Simulation summary

r2SCAN+rVV10 gives a Hf atom (bonded to 4 Cl, and to 3 O of the surface) of intact adsorbed HfCl4 on bare anatase TiO2(101) (coverage 0.86 per nm²) a smallest bond length d(Hf–Cl) of 2.34 Å, a distance from Hf to its farthest bonded Cl neighbor of 2.56 Å, a smallest r(Hf–O) to a substrate atom of 2.07 Å, a d_max(Hf–O) to the surface of 2.81 Å and a height along the surface normal, measured from the adsorbate-free slab's topmost heavy atom of 1.3 Å.